| crystal | symmetry | functional | result | measured |
|---|---|---|---|---|
| Ti<sub>2</sub>FeCo<sub>2</sub>Sb<sub>3</sub> | P3m1 | r2SCAN | density 7.38 g/cm³; energy above competing phases 151 meV/atom; cohesive energy 4.23 eV/atom | - |
| Ge<sub>4</sub>S<sub>7</sub>F<sub>2</sub> | C2 | r2SCAN+rVV10 | density 3.14 g/cm³; cohesive energy 3.84 eV/atom | - |
| LaCu<sub>3</sub>Sb<sub>2</sub> | C2/m | r2SCAN+rVV10 | density 7.83 g/cm³; energy above competing phases 28 meV/atom; cohesive energy 4.24 eV/atom; states at Fermi level 0.26 per eV per atom | - |
| Y2NbS5 | P-3 | r2SCAN+rVV10 | density 3.84 g/cm³; energy above competing phases 73 meV/atom; cohesive energy 5.76 eV/atom; states at Fermi level 0.41 per eV per atom | - |
| YV<sub>5</sub>Co<sub>3</sub> | I4/mmm | r2SCAN | density 6.76 g/cm³; energy above competing phases 111 meV/atom; cohesive energy 4.67 eV/atom; states at Fermi level 0.84 per eV per atom | - |
| Bi<sub>2</sub>Cu<sub>4</sub>S<sub>5</sub> | R-3m | r2SCAN | density 6.53 g/cm³; energy above competing phases 118 meV/atom; cohesive energy 3.38 eV/atom; states at Fermi level 0.37 per eV per atom | - |
| Li<sub>5</sub>N | Pmmm | r2SCAN | density 0.92 g/cm³; energy above competing phases 16 meV/atom; cohesive energy 2.39 eV/atom; states at Fermi level 0.16 per eV per atom | - |
| VMo3N4 | P63mc | PBEsol | density 8.65 g/cm³; energy above competing phases 52 meV/atom; states at Fermi level 0.51 per eV per atom | - |
| NiTi<sub>2</sub>Te<sub>5</sub> | Cmcm | r2SCAN+rVV10 | density 6.19 g/cm³; energy above competing phases 35 meV/atom; cohesive energy 4.05 eV/atom; states at Fermi level 0.42 per eV per atom | - |
| zinc-blende MnP | - | r2SCAN | density 3.42 g/cm³; energy above competing phases 343 meV/atom; cohesive energy 3.52 eV/atom; states at Fermi level 0.35 per eV per atom | MnP (Pnma): density 5.71 g/cm³ |
| Ru<sub>2</sub>O<sub>5</sub> | C2/m | r2SCAN+rVV10 | density 6.04 g/cm³; cohesive energy 4.92 eV/atom; states at Fermi level 0.335 per eV per atom | - |
| BiPO<sub>4</sub> | P31m | r2SCAN | density 6.08 g/cm³; energy above competing phases 297 meV/atom; cohesive energy 4.63 eV/atom | BiPO4 (P21/m): density 6.323 g/cm³ |
| MgBe8C3N2 | P-3m1 | r2SCAN+rVV10 | density 2.71 g/cm³; energy above competing phases 10 meV/atom; cohesive energy 5.32 eV/atom | - |
| ordered Ta<sub>0.5</sub>Nb<sub>1.5</sub>N<sub>3</sub> | Pmc2<sub>1</sub> | r2SCAN | density 9.04 g/cm³; energy above competing phases 37 meV/atom; cohesive energy 6.76 eV/atom; states at Fermi level 0.26 per eV per atom | - |
| ThMnSiN | P4/nmm | r2SCAN | density 7.61 g/cm³; energy above competing phases 58 meV/atom; cohesive energy 5.70 eV/atom; states at Fermi level 0.21 per eV per atom | - |
| Li<sub>7</sub>GaCr<sub>6</sub>O<sub>14</sub> | R-3 | r2SCAN+U | density 4.44 g/cm³ | - |
| InYBa$_{3}$Sb$_{4}$ | No. 11 | r2SCAN | density 5.40 g/cm³; energy above competing phases 73 meV/atom; cohesive energy 3.65 eV/atom | - |
| MgPtMoO6 | P2/c | r2SCAN | density 7.00 g/cm³; energy above competing phases 25 meV/atom; cohesive energy 5.19 eV/atom | - |
| NaBi<sub>2</sub>VO<sub>6</sub> | Cc | r2SCAN+rVV10 | density 6.54 g/cm³; energy above competing phases 27 meV/atom; cohesive energy 4.76 eV/atom | - |
| Ba<sub>5</sub>Pb<sub>2</sub>Te<sub>4</sub> | R-3m | optB86b-vdW | density 5.93 g/cm³; energy above competing phases 8 meV/atom; states at Fermi level 0.04 per eV per atom | - |
| Nb<sub>3</sub>Mn<sub>3</sub>C | I4<sub>1</sub>md | r2SCAN | density 7.54 g/cm³; energy above competing phases -1 meV/atom; cohesive energy 5.50 eV/atom; states at Fermi level 0.46 per eV per atom | - |
| MgMn<sub>2</sub>Rh<sub>2</sub>P<sub>4</sub> | P-3m1 | r2SCAN+rVV10 | density 5.66 g/cm³; energy above competing phases 207 meV/atom; cohesive energy 4.38 eV/atom; states at Fermi level 0.33 per eV per atom | - |
| PtRh<sub>3</sub>Te<sub>8</sub> | P-3m1 | r2SCAN | density 8.48 g/cm³; energy above competing phases 17 meV/atom; cohesive energy 3.79 eV/atom; states at Fermi level 0.45 per eV per atom | - |
| Zn$_{2}$KPo$_{2}$ | No. 13 | r2SCAN | density 6.04 g/cm³; energy above competing phases 55 meV/atom; cohesive energy 2.14 eV/atom; states at Fermi level 0.04 per eV per atom | - |
| Ag<sub>2</sub>AlSn<sub>3</sub>Ge<sub>3</sub> | Pmma | r2SCAN | density 6.11 g/cm³; energy above competing phases 48 meV/atom; cohesive energy 3.39 eV/atom; states at Fermi level 0.09 per eV per atom | - |
| Bi<sub>3</sub>O<sub>2</sub>S<sub>2</sub>Cl | I4mm | r2SCAN+rVV10 | density 7.55 g/cm³; energy above competing phases -1 meV/atom; cohesive energy 3.66 eV/atom | - |
| AuSe<sub>2</sub> | P2/c | optB86b-vdW | density 8.81 g/cm³; energy above competing phases 1 meV/atom; states at Fermi level 0.18 per eV per atom | - |
| W<sub>4</sub>Ge<sub>3</sub> | P4/mmm | r2SCAN | density 14.81 g/cm³; energy above competing phases 97 meV/atom; cohesive energy 6.12 eV/atom; states at Fermi level 0.28 per eV per atom | - |
| HoTi3Sn | Pmma | r2SCAN | density 6.70 g/cm³; energy above competing phases 20 meV/atom; states at Fermi level 0.71 per eV per atom | - |
| Zr<sub>3</sub>Co<sub>3</sub>GeSi<sub>2</sub> | P-62m | r2SCAN | density 7.04 g/cm³; energy above competing phases 51 meV/atom; cohesive energy 5.66 eV/atom; states at Fermi level 0.36 per eV per atom | - |
| Ta2Ni3Si | P63/mmc | r2SCAN | density 12.21 g/cm³; energy above competing phases 19 meV/atom; cohesive energy 6.26 eV/atom; states at Fermi level 0.58 per eV per atom | - |
| delta-NiIn | - | r2SCAN | density 9.54 g/cm³; cohesive energy 3.64 eV/atom; states at Fermi level 0.426 per eV per atom | - |